Computed values

r2SCAN run on Nb2PtTa3 in Cmmm finished: density of states within about 0.2 eV of the Fermi level = 0.731 states/eV per atom
HSE06 run on BIr4Ni2Ti2 in I4/mmm finished: formation energy = -0.70 eV/atom
r2SCAN+rVV10 run on molybdic oxide-II in P21/m finished: onset of strong absorption (10 per μm) = 3.391 eV, reflectance at 589 nm = 20.49 %, refractive index at 589 nm = 2.654, extinction coefficient at 589 nm = 0.000, refractive index at 193 nm = 1.594, extinction coefficient at 193 nm = 1.304; vs measured: MoO3 (Pnma): refractive index = 2.3
MACE-MPA-0 (machine-learned potential) run on Ta2MnFeIr2Al2 in P-4m2 finished: shear modulus (Hill average) = 90.18 GPa, Young's modulus (Hill average) = 240.0 GPa, elastic constant C11 = 381.0 GPa, elastic constant C12 = 126.6 GPa, elastic constant C13 = 200.7 GPa, elastic constant C33 = 311.2 GPa